Simulation summary

We ran r²SCAN on a defect pair of C incorporated on the Al sublattice and a vacant O site in α-Al2O3 (R-3c, #167) (total spin moment of 1 μB in the +2 charge state and 0 μB in the +1 charge state) (remark: one charge is never the lowest (negative U); a lower electronic state was found; one vibration describes it poorly; such barriers missed their lab check, and real ones can be far lower) and found that its height of the crossing point above the initial-state minimum in the configuration coordinate diagram, electron capture at q = +2 is 2.10 eV, its Marcus activation energy for electron capture by the defect in charge state +2 is 0.71 eV, its height of the crossing point above the initial-state minimum in the configuration coordinate diagram, hole capture at q = +1 is 0.02 eV and its Marcus barrier for hole capture in charge state +1 is 0.07 eV.
When a defect pair of Al incorporated on the Si sublattice and a vacant Si site in 4H-SiC (P63mc, #186) (on a hexagonal Si lattice site and a quasi-cubic Si lattice site, respectively, total spin moment 3 μB in the -2 charge state and 2 μB in the -3 charge state) is calculated with HSE (remark: the spin is unsure; the pair isn't bound at some charges; from an extrapolated curve; such barriers missed their lab check, and real ones can be far lower), the height of the crossing point above the initial-state minimum in the configuration coordinate diagram, electron capture at q = -2 is 0.00 eV.
When Fe incorporated on the Ti sublattice in rutile (TiO2) (total spin moment of 3 μB in the +1 charge state and 4 μB in the 0 charge state) is calculated with HISS (remark: one charge is never the lowest (negative U); the spin is unsure; depends on the cell's size; from an extrapolated curve; such barriers missed their lab check, and real ones can be far lower), the height of the crossing point above the initial-state minimum in the configuration coordinate diagram, electron capture at q = +1 is 1.18 eV and the Marcus activation energy for electron capture by the defect in charge state +1 is 1.24 eV.
When Fe on Hf's site in HfZrO4 (Pc) (net spin 5 μB at charge -1 and 4 μB at charge -2) is calculated with DD-r2SCAN (remark: from an extrapolated curve; such barriers missed their lab check, and real ones can be far lower), the height of the crossing point above the initial-state minimum in the configuration coordinate diagram, electron capture at q = -1 is 0.57 eV.
We ran DD-r2SCAN on C incorporated on the O sublattice in polar orthorhombic HfO2 (Pca21, #29) (4-fold Hf-coordinated O site, mean distance 2.18 Å, total magnetic moment 0 μB for q = +2 and 1 μB for q = +1, metastable configuration for q = +2) (remark: a lower electronic state was found; from an extrapolated curve; such barriers missed their lab check, and real ones can be far lower) and found that its height of the crossing point above the initial-state minimum in the configuration coordinate diagram, electron capture at q = +2 is 1.19 eV.
We ran r²SCAN on Bi incorporated on the Ga sublattice in β-Ga2O3 (C2/m, #12) (6-fold O-coordinated Ga site, mean distance 2.00 Å, total magnetic moment 1 μB for q = +1 and 0 μB for q = 0) (remark: the host also self-traps holes; such barriers missed their lab check, and real ones can be far lower) and found that its height of the crossing point above the initial-state minimum in the configuration coordinate diagram, hole capture at q = 0 is 0.08 eV and its Marcus barrier for hole capture in charge state 0 is 0.06 eV.